Computed values

Within r2SCAN, N on O's site in amorphous InGaZnO4 (charge 0, with N bonded to Ga at 1.91 Å, Ga at 1.95 Å, Zn at 2.08 Å, In at 2.32 Å) (remark: a learned potential made the glass) is found to have a QTAIM charge of that N atom of -1.26 e.

N on O's site in amorphous In-Ga-Zn oxide (In:Ga:Zn = 5:1:6) (charge 0, with N bonded to In at 2.07 Å, In at 2.15 Å, In at 2.28 Å, In at 2.32 Å) was studied in r2SCAN (remark: a learned potential made the glass), where its QTAIM charge of that N atom equals -1.24 e.